According to r2SCAN on HSE06 geometries, the Lu–C complex (Lu_Hf–C_O) in m-HfO2 (charge +2, spin 1/2, on the O site with 3 Hf at a mean 2.08 Å, about C1 symmetry, nucleus: O with 1 C at 1.37 Å, 1 Hf at 2.13 Å and 1 Lu at 2.28 Å, 1.37 Å from the atom with the most spin) has an e²qQ/h for ¹⁷O of -7.65 MHz and a ∫(ρ↑ − ρ↓) dV over the atom's Voronoi cell of 0.118 electrons.